DFT results

zircon-type ThGeO₄, (1 0 0) facet, d_slab = 10.9 Å
functional: DFT (r2SCAN)
average nearest-neighbor distance ⟨d_NN⟩: 1.849 angstrom
z_max − z_min of the slab's atomic positions: 9.720 angstrom
shortest interatomic distance d_min: 1.729 angstrom

Mo₂N (space group R-3m), (10-11) facet, d_slab = 7.3 Å
functional: DFT-PBE
work function Φ: 3.92 eV
lab value: Mo2N (phase not stated): work function 5.33 eV

Ge₇Si (space group P3m1), substitutional antimony impurity at the silicon site (Sb_Si) (site 2 of 2), substitution level 1/6
functional: DFT-PBE
calculated highest occupied to lowest unoccupied eigenvalue gap: 0.000 eV

HfZr₃O₈ (space group I-42m), neutral copper interstitial defect (Cuᵢ), 24-site supercell
functional: DFT (LDA)
total spin moment m_s of the cell: 0.932 μ_B
highest spin moment of any atom: 0.121 μ_B

Al₃InSbAs₃ (space group R3m)
functional: DFT-PBE
mass per unit volume: 4.247 g/cm3
average nearest-neighbor distance ⟨d_NN⟩: 2.550 angstrom
unit-cell parameter a: 8.445 angstrom
cell length c: 10.30 angstrom
average distance from Sb to its 4 nearest neighbors: 2.675 angstrom
average distance from As to its 4 nearest neighbors: 2.554 angstrom

HfZrN₂ (space group P4/mmm)
functional: DFT-PBEsol
V/N: 11.6 Å³/atom

ScGaAlN₃ (space group I4mm), (1 1 0) facet, d_slab = 4.3 Å
functional: DFT-PBEsol
surface energy per unit area: 1.08 J/m²

Cs₃Mg₃Br₅Cl₄ (space group P-1)
functional: DFT-PBE
remark: doubtful: it includes the strain energy of another functional's geometry
E_form: -1.85 eV atom⁻¹

ScAlN₂ (space group R-3m), neutral hydrogen interstitial defect (Hᵢ), 28-site supercell, all Δμ = 0 relative to the elemental phases
functional: SevenNet-0 (machine-learned potential)
defect formation enthalpy ΔH_f: 1.62 eV

GeSiO₄ (space group Cmmm), substitutional bismuth impurity at the silicon site (Bi_Si), substitution level 1/4
functional: DFT-PBEsol
remark: doubtful
calculated largest eigenvalue gap in the neighborhood of the Fermi level: 0.586 eV

WFeCo₂P₂ (space group Pmn2₁)
functional: DFT-PBE
net magnetization: 0.40 μB/atom

Mg₅ZnO₆ (space group C2/m), (1 0 0) facet, d_slab = 12.8 Å
functional: DFT-PBEsol
EA: 2.21 eV

mohite (Cu₂SnS₃), (0 1 0) facet, d_slab = 17.5 Å
functional: PET-OMAD-S (machine-learned potential)
surface energy per unit area: 0.44 J/m²

TiCuAl₄ (space group I-4m2), neutral titanium vacancy defect (Vac_Ti), 24-site supercell, all Δμ = 0 relative to the elemental phases
functional: DFT-PBE
defect formation enthalpy ΔH_f: 1.56 eV

ScGe2SbTe5 (space group P3m1), neutral Ge-on-Te antisite (next to 6 Ge), 36-atom cell, from the pure elements
functional: DFT (LDA)
remark: doubtful: it includes the strain energy of another functional's geometry
defect formation enthalpy ΔH_f: 1.90 eV

Ge3Si (space group R3m), (11-20) surface, 10.0 Å film, hydrogen-capped
functional: DFT-PBE
centre-to-centre vertical distance between the film's highest and lowest atoms other than hydrogen: 8.033 angstrom
smallest separation between two non-hydrogen atoms: 2.406 angstrom

PtAl₄ (space group I4/m), (1 1 0) facet, d_slab = 8.8 Å
functional: DFT-PBEsol
average DOS within approximately ±0.2 eV of the Fermi level: 0.394 states/eV per atom

HfSnSe₄ (space group C2/m)
functional: optB86b-vdW
remark: doubtful: it includes the strain energy of another functional's geometry
E_form: -0.81 eV atom⁻¹

Co (space group Fm-3m), Ni substituting for Co, 6.25% Ni
functional: DFT-PBE
unit-cell parameter a: 3.516 angstrom
average distance from the impurity site to the 12 nearest atoms: 2.489 angstrom
atomic volume change ΔΩ/Ω_0: 0.182 %

CdZnS2 (space group P3m1), neutral S vacancy (next to 1 Cd and 3 Zn), 36-atom cell, from the pure elements
functional: DFT (r2SCAN)
remark: doubtful: it includes the strain energy of another functional's geometry
defect formation enthalpy ΔH_f: 3.59 eV

Zr3Ti4N7 (space group C2/m)
functional: DFT (r2SCAN)
average DOS within approximately ±0.4 eV of the Fermi level: 0.410 states/eV per atom

YSc2N3 (space group I4/mmm)
functional: SevenNet-l3i5 (machine-learned potential)
remark: without LO-TO splitting
highest phonon wavenumber at q = 0 (without LO–TO splitting): 601 cm-1

Ti₄S₄TeSe₃ (space group P3m1), nanosheet, layer count 3
functional: RPBE
average DOS within approximately ±0.2 eV of the Fermi level: 0.263 states/eV per atom

WMoS₃Te (space group P3m1)
functional: rev-vdW-DF2
calculated largest eigenvalue gap in the neighborhood of the Fermi level: 0.568 eV
calculated highest occupied to lowest unoccupied eigenvalue gap: 0.568 eV